{"formula": "Al(N(CH3)2) adsorbed on Al/Rh-terminated RhAl(110) precovered with 4.0 Cl per nm²", "case": "surface cell area 1.01 nm²", "xc": "optB88-vdW//rev-vdW-DF2", "remark": "the same calculation in rev-vdW-DF2 missed its lab check on clean surfaces", "formation energy (reference phases: Al(s), CH₄(g), NH₃(g), H₂(g)) [eV]": -0.24, "weakening of adsorption relative to the clean surface (positive if weaker) [eV]": -0.04}
{"formula": "AlH(CH₃) on the Al-terminated RuAl(100) surface bearing 2.5 acetylacetonate ligands per nm²", "case": "1.61 nm² cell, acac: acetylacetonate", "xc": "rev-vdW-DF2", "remark": "this method missed its lab check on clean surfaces", "E_f relative to Al(s) and CH₄(g) [eV]": -0.72}
{"formula": "interstitial H near the interface of amorphous HfO2 on monolayer MoS2", "case": "0.4 Å into the monolayer MoS2 from interface 2, bonded to 1 O at charge +1, bonded to 1 Hf at charge -1, Fermi level at the VBM of monolayer MoS2, against H2 molecules", "xc": "r²SCAN+rVV10", "remark": "one site in one model; not checked against measurements", "formation energy of the defect with charge q = +1 [eV]": -2.28, "formation energy of the defect with charge q = 0 [eV]": 1.47, "formation energy of the defect with charge q = -1 [eV]": 2.75}
{"formula": "single F-for-O substitution in an amorphous oxide with cation composition In:Ga:Zn = 3:1:1", "case": "n-type limit (E_F at the CBM), ½F₂ and ½O₂ reservoirs, O site with pre-defect bonds to In of 2.10, 2.18, 2.23 and 2.40 Å", "xc": "HSE06 (relaxed in HSE06)", "remark": "a learned potential made the glass; not checked against measurements; one site in one model; includes a lasting rearrangement of the glass", "formation energy at charge +1 [eV]": -1.06}
{"formula": "Ni(dmap) adsorbed on Al/Ni-terminated NiAl(110) precovered with 5.3 Al(CH3) per nm²", "case": "0.94 nm² cell, dmap: 1-dimethylamino-2-propoxide", "xc": "r²SCAN+rVV10//rev-vdW-DF2", "remark": "the same calculation in rev-vdW-DF2 missed its lab check on clean surfaces", "formation energy with Ni(s), CH₄(g), H₂O(g), NH₃(g) and H₂(g) as reference species [eV]": 4.56, "weakening of adsorption relative to the clean surface (positive if weaker) [eV]": 0.61}
{"formula": "atomic H on tetragonal-phase MoSi₂(112), Si termination, precovered by 2.4 (CH₃)₃CN groups per nm²", "case": "surface cell area 1.65 nm²", "xc": "RPBE//rev-vdW-DF2", "remark": "the same calculation in rev-vdW-DF2 missed its lab check on clean surfaces", "formation energy E_f with respect to gaseous H₂ [eV]": -0.50}
{"formula": "atomic Si adsorbed on Co/Si-terminated CoSi2(110)", "xc": "RPBE//rev-vdW-DF2", "remark": "the same calculation in rev-vdW-DF2 missed its lab check", "formation energy w.r.t. SiH₄(g) + H₂(g) [eV]": -0.07}
{"formula": "CH adsorbed on Si-terminated Mo3Si(110) precovered with 17.7 Si per nm²", "case": "1.35 nm² cell", "xc": "r²SCAN+rVV10//rev-vdW-DF2", "remark": "the same calculation in rev-vdW-DF2 missed its lab check on clean surfaces; the surface itself rearranges; an adsorbed state may be short-lived; the search may have missed a lower arrangement of the layer", "formation energy w.r.t. CH₄(g) + H₂(g) [eV]": 0.91, "weakening of adsorption relative to the clean surface (positive if weaker) [eV]": -0.57}
{"formula": "substitutional N on the O site in amorphous Ga-Zn-O (Ga:Zn = 1:2)", "case": "site: O, original coordination: 2 Ga (1.89, 1.95 Å) + 2 Zn (2.09, 2.15 Å), Fermi level: CBM, reference states: ½N₂ and ½O₂", "xc": "HISS", "remark": "a learned potential made the glass; not checked against measurements, and a related check on crystals missed; one site in one model; may include the glass's own relaxation", "formation energy at charge +1 [eV]": 5.69, "formation energy at charge -1 [eV]": 2.97}
{"formula": "NbN", "sg": "P-6m2", "case": "neutral N vacancy, rich limits set by the pure elements or spontaneous vacancies, ignoring other compounds", "xc": "PBEsol on r²SCAN geometries", "remark": "not checked against measurements", "defect formation energy (N-rich) [eV]": 4.63}
{"formula": "O interstitial near the Al₂O₃–Ge(001) interface", "case": "0.5 Å into the Ge from interface 2, the lower (001) face of Ge against Al2O3, bonded to 3 Ge at charge 0, bonded to 1 Al + 2 Ge at charge -2, Fermi level at the VBM of Ge, against O2 molecules", "xc": "HSE06 hybrid DFT", "remark": "one site in one model; includes a wider rearrangement of the stack; the defect moves or rebonds away from this site; not converged with the cell's size; its depth differs with its charge; not checked against measurements", "formation energy of the defect with charge q = -2 [eV]": -0.14}
{"formula": "CH3C(O)2CHC(CH3)O adsorbed on Rh(100)", "xc": "optB88-vdW//rev-vdW-DF2", "remark": "the same calculation in rev-vdW-DF2 missed its lab check", "energy of formation from CH₄(g), H₂O(g) and H₂(g) [eV]": 4.36}